ordered Sn0.25Si0.25Ge0.5 (P3m1, No. 156) (biaxially strained by +1.6% in the (0001) plane) was studied in PBE, where its energy relative to the unstrained cell equals 4.876 meV/atom and its mean in-plane stress, positive in tension equals 1.915 GPa.

AlGaB2N4 (Amm2) (+2% uniaxial strain along [001], other dimensions held) was studied in MACE-MPA-0 (machine-learned potential), where its energy relative to the unstrained cell equals 3.927 meV/atom and its uniaxial stress, positive in tension equals 7.559 GPa.

Cu3Sn (P63/mmc, No. 194) (biaxially strained by -1% in the (0001) plane) was studied in PET-OMat-S (machine-learned potential), where its energy relative to the unstrained cell equals 1.389 meV/atom and its mean in-plane stress, positive in tension equals -1.544 GPa.

Within optB88-vdW, Pb3SnS4 (P4/mmm, No. 123) (biaxially strained by +0.8% in the (110) plane) is found to have an energy relative to the unstrained cell of 1.331 meV/atom and a mean in-plane stress, positive in tension of 1.115 GPa.

Within PET-OMat-S (machine-learned potential), ordered Zr0.25Ti0.75O2 (C222, No. 21) (-1.6% [001] uniaxial strain) is found to have an energy relative to the unstrained cell of 1.359 meV/atom and a uniaxial stress, positive in tension of -2.197 GPa.

Within PET-OMat-S (machine-learned potential), NbMo3N4 (P-6m2, No. 187) (+1% (0001) biaxial strain, out-of-plane dimension fixed) is found to have an energy relative to the unstrained cell of 4.418 meV/atom and a mean in-plane stress, positive in tension of 6.667 GPa.

Within rigid-ion Morse (force field), TiSi2O6 (C2, No. 5) (biaxially strained by +0.75% in the (001) plane) is found to have an energy relative to the unstrained cell of 0.340 meV/atom and a mean in-plane stress, positive in tension of 0.535 GPa.

Sn2Ge2SeTe3 (Cm) (+1.6% uniaxial strain along [001]) was studied in PBE, where its energy relative to the unstrained cell equals 0.495 meV/atom and its uniaxial stress, positive in tension equals 0.274 GPa.

Within rigid-ion Morse (force field), ordered Mg0.2Zn0.8O (P3m1, No. 156) (uniaxially strained by +3% along [1-100], zero transverse strain) is found to have an energy relative to the unstrained cell of 6.517 meV/atom and a uniaxial stress, positive in tension of 5.861 GPa.

Na2Sr2CS (P-6, No. 174) (+1.5% [0001] uniaxial strain) was studied in PBEsol, where its energy relative to the unstrained cell equals 0.949 meV/atom and its uniaxial stress, positive in tension equals 0.956 GPa.

Within CHGNet 0.3.0 (machine-learned potential), Sr2Pb2ZrSnTi2O12 (I4mm) (-3% biaxial strain in the (110) plane) is found to have an energy relative to the unstrained cell of 18.41 meV/atom and a mean in-plane stress, positive in tension of -8.002 GPa.

Within PET-OMAD-S (machine-learned potential), CsTlBr3 (Pm-3m) (+3% uniaxial strain along [110]) is found to have an energy relative to the unstrained cell of 1.937 meV/atom and a uniaxial stress, positive in tension of 0.524 GPa.

A sheet of HgSbSeS2 (+1.6% biaxial strain in its plane) was studied in PBEsol, where its energy relative to the unstrained cell equals 1.872 meV/atom and its mean in-plane stress, positive in tension equals 0.519 N/m.

Within PBE, 3C-SiC (F-43m) (-1% biaxial strain in the (001) plane) is found to have an energy relative to the unstrained cell of 2.855 meV/atom and a mean in-plane stress, positive in tension of -4.408 GPa.

Within vdW-DF-cx, a two-dimensional crystal of MgI2 (magnesium diiodide) (uniaxial ΔL/L0 = -0.8% along the in-plane direction orthogonal to a shortest lattice vector) is found to have an energy relative to the unstrained cell of 0.285 meV/atom and a uniaxial stress, positive in tension of -0.231 N/m.

wurtzite ZnO (P63mc) (+2% uniaxial strain along [11-20]) was studied in Tersoff (force field), where its energy relative to the unstrained cell equals 0.885 meV/atom and its uniaxial stress, positive in tension equals 0.640 GPa.

Within PET-MAD-S 1.6 (machine-learned potential), ZrTaC2 (P4/mmm, No. 123) (biaxially strained by -1.6% in the (001) plane) is found to have an energy relative to the unstrained cell of 12.26 meV/atom and a mean in-plane stress, positive in tension of -10.61 GPa.

Within MACE-MPA-0+D3(BJ) (machine-learned potential), CaMg2Sb2 (P-3m1, No. 164) (uniaxially strained by +2.4% along [1-100], zero transverse strain) is found to have an energy relative to the unstrained cell of 3.868 meV/atom and a uniaxial stress, positive in tension of 1.824 GPa.

Within PET-OMat-S (machine-learned potential), a two-dimensional crystal of ordered MoS1.5Se0.5 (biaxially strained in plane by -2.4%) is found to have an energy relative to the unstrained cell of 15.53 meV/atom and a mean in-plane stress, positive in tension of -3.559 N/m.

Within SevenNet-0 (machine-learned potential), YPbPS (P4/mmm, No. 123) (+2.4% (001) biaxial strain, out-of-plane dimension fixed) is found to have an energy relative to the unstrained cell of 15.75 meV/atom and a mean in-plane stress, positive in tension of 4.046 GPa.

Within Tersoff (force field), 4H-germanium (biaxially strained by -3% in the (10-10) plane) is found to have an energy relative to the unstrained cell of 23.76 meV/atom and a mean in-plane stress, positive in tension of -5.856 GPa.

Within PET-OMAD-S+D3(BJ) (machine-learned potential), Ba3SnS5 (I4/mcm, No. 140) (biaxially strained by +1% in the (001) plane) is found to have an energy relative to the unstrained cell of 0.950 meV/atom and a mean in-plane stress, positive in tension of 0.550 GPa.

MgInAlO4 (R3m, No. 160) (+2% [1-100] uniaxial strain) was studied in SevenNet-0 (machine-learned potential), where its energy relative to the unstrained cell equals 2.131 meV/atom and its uniaxial stress, positive in tension equals 2.989 GPa.

Within MACE-MPA-0 (machine-learned potential), TaMnB4 (R3m, No. 160) (biaxially strained by +2% in the (0001) plane) is found to have an energy relative to the unstrained cell of 12.33 meV/atom and a mean in-plane stress, positive in tension of 10.97 GPa.